formula & space group & case & method & frequency of the lowest Γ-point optical mode (negative values denote imaginary frequencies) [cm^-1] \\
\hline
LiRuIn$_{2}$ & Fm-3m & (110) in-plane biaxial strain of +1.5% & DFT (PBEsol) & 136.2 \\